When a Cl-for-N substitution in wurtzite AlN (P6₃mc) (charge +1, spin 1/2, about Cs symmetry, nucleus: Al with 4 N at 1.87 to 1.90 Å, 3.32 Å from the atom with the most spin) is calculated with HSE06 (remark: the isotropic part lacks core polarization), the principal ²⁷Al hyperfine coupling of smallest magnitude is 39.9 MHz, the ²⁷Al principal hyperfine constant Aii (middle in magnitude) is 40.0 MHz and the aluminum-27 A-tensor principal value with the largest magnitude is 44.6 MHz.
We ran HSE06 on a Ge–vacancy defect pair (Ge_Al–V_Al) in alpha-Al₂O₃ (charge +1, spin 3/2, about C3 symmetry, nucleus: Al with 6 O at 1.82 to 2.00 Å, 1.93 Å from the atom with the most spin, mean of 3 alike) (remark: a state with opposed spins is lower; the ground state is unsure; the isotropic part lacks core polarization) and found that its principal ²⁷Al hyperfine coupling of smallest magnitude is -7.28 MHz, its ²⁷Al principal hyperfine constant Aii (middle in magnitude) is -8.59 MHz and its aluminum-27 A-tensor principal value with the largest magnitude is -8.76 MHz.